Compound	Space group	Theory	Remark	Highest-frequency Γ mode without LO–TO splitting [cm-1]
AgAuCuSbTe$_4$	P222	DFT (PBEsol)	without LO-TO splitting	157